Simulation summary

Q: What does r²SCAN shifted to the HSE06 gap give for Tl6Ge2O7 (P-3)?
A: The computed onset above band gap is 0.90 eV, the onset of direct absorption at 10 per μm is 3.69 eV, the direct absorption at 589 nm is 0.00 per μm and the efficiency of an ideal solar cell 0.5 μm thick by direct absorption is 5.6 %.

Task: estimate the r²SCAN+rVV10 shifted to the HSE06 gap result for BaYCuSe3 (Cmcm, orthorhombic).
Answer: computed onset above band gap 0.72 eV, onset of direct absorption at 10 per μm 3.56 eV, direct absorption at 589 nm 0.00 per μm and efficiency of an ideal solar cell 0.5 μm thick by direct absorption 9.1 %

Q: What does r²SCAN shifted to the HSE06 gap give for Zr2OS3 (C2/m, monoclinic)?
A: The computed onset above band gap is 0.24 eV, the onset of direct absorption at 10 per μm is 2.58 eV, the direct absorption at 589 nm is 0.00 per μm and the efficiency of an ideal solar cell 0.5 μm thick by direct absorption is 16.4 %.

Task: estimate the r²SCAN+U shifted to the HSE06 gap result for Rb2NaCrOF5 (Fmm2).
Answer: computed onset above band gap 0.18 eV, onset of direct absorption at 10 per μm 4.83 eV, direct absorption at 589 nm 0.00 per μm and efficiency of an ideal solar cell 0.5 μm thick by direct absorption 2.9 %

Q: What does r²SCAN shifted to the HSE06 gap give for LaMg2CrH8 (P-3m1, trigonal)?
A: The computed onset above band gap is 0.83 eV, the onset of direct absorption at 10 per μm is 2.03 eV, the direct absorption at 589 nm is 14 per μm and the efficiency of an ideal solar cell 0.5 μm thick by direct absorption is 11.3 %.

Task: estimate the r²SCAN shifted to the HSE06 gap result for CuScSnTeSe2 (Cmcm, orthorhombic).
Answer: computed onset above band gap 1.18 eV, onset of direct absorption at 10 per μm 1.96 eV, direct absorption at 589 nm 23 per μm and efficiency of an ideal solar cell 0.5 μm thick by direct absorption 4.0 %

Q: What does r²SCAN+rVV10 shifted to the HSE06 gap give for SrIn2USe4 (P2/m, monoclinic)?
A: The computed onset above band gap is 0.65 eV, the onset of direct absorption at 10 per μm is 2.17 eV, the direct absorption at 589 nm is 6.6 per μm and the efficiency of an ideal solar cell 0.5 μm thick by direct absorption is 15.5 %.

Task: estimate the r²SCAN+U+rVV10 shifted to the HSE06 gap result for potassium hexachlorotungstate(V) (C2/c, monoclinic).
Answer: computed onset above band gap 0.84 eV, onset of direct absorption at 10 per μm 2.51 eV, direct absorption at 589 nm 0.16 per μm and efficiency of an ideal solar cell 0.5 μm thick by direct absorption 15.4 %

Q: What does r²SCAN+rVV10 shifted to the HSE06 gap give for Sr2Bi2Te5 (P-3m1, trigonal)?
A: The computed onset above band gap is 0.37 eV, the onset of direct absorption at 10 per μm is 1.86 eV, the direct absorption at 589 nm is 24 per μm and the efficiency of an ideal solar cell 0.5 μm thick by direct absorption is 24.4 %.

Task: estimate the r²SCAN+rVV10 shifted to the HSE06 gap result for AgHg2Br5 (Cm).
Answer: computed onset above band gap 0.56 eV, onset of direct absorption at 10 per μm 3.17 eV, direct absorption at 589 nm 0.00 per μm and efficiency of an ideal solar cell 0.5 μm thick by direct absorption 9.4 %

Task: estimate the r²SCAN shifted to the HSE06 gap with spin–orbit coupling result for Cs5Au4I (P4/mmm, tetragonal).
Answer: computed onset above band gap 0.41 eV, onset of direct absorption at 10 per μm 2.48 eV, direct absorption at 589 nm 1.8 per μm and efficiency of an ideal solar cell 0.5 μm thick by direct absorption 17.6 %

Task: estimate the r²SCAN+U shifted to the HSE06 gap result for Sr2ZrVO6 (P-1, triclinic).
Answer: computed onset above band gap 0.25 eV, onset of direct absorption at 10 per μm 2.96 eV, direct absorption at 589 nm 0.00 per μm and efficiency of an ideal solar cell 0.5 μm thick by direct absorption 5.3 %

Task: estimate the r²SCAN shifted to the HSE06 gap result for SrPuN2 (P63/mmc, hexagonal).
Answer: computed onset above band gap 0.00 eV, onset of direct absorption at 10 per μm 1.88 eV, direct absorption at 589 nm 23 per μm and efficiency of an ideal solar cell 0.5 μm thick by direct absorption 33.3 %

Q: What does r²SCAN shifted to the HSE06 gap give for Na3As (P63/mmc)?
A: The computed onset above band gap is 0.07 eV, the onset of direct absorption at 10 per μm is 2.26 eV, the direct absorption at 589 nm is 8.9 per μm and the efficiency of an ideal solar cell 0.5 μm thick by direct absorption is 23.0 %.

Task: estimate the r²SCAN shifted to the HSE06 gap with spin–orbit coupling result for Hf2FePtBi2 (I-42d).
Answer: computed onset above band gap 0.17 eV, onset of direct absorption at 10 per μm 1.74 eV, direct absorption at 589 nm 41 per μm and efficiency of an ideal solar cell 0.5 μm thick by direct absorption 20.6 %

Q: What does r²SCAN+U+rVV10 shifted to the HSE06 gap give for Fe2CrCl8 (Cm, monoclinic)?
A: The computed onset above band gap is 0.09 eV, the onset of direct absorption at 10 per μm is 1.40 eV, the direct absorption at 589 nm is 2.1 per μm and the efficiency of an ideal solar cell 0.5 μm thick by direct absorption is 21.8 %.